Calculated properties

one-shot HSE06 on r2SCAN+rVV10 orbitals and geometries predicts that a freestanding HfO2 membrane with (001) faces and 6 cation layers, derived from the polar oIII polymorph (Pca2_1) (polar axis c, 1×2 cell, with 2 × (OH⁻ added on the positive face and H⁺ added on the negative face), doped with 1 Ce for Hf per 52 Å² cell, dopants in the middle layers) (remark: not checked against measurements; includes a lasting rearrangement of the host) has a solution energy (taking up fluorite CeO2 and giving off monoclinic HfO2) of 0.383 eV per Ce.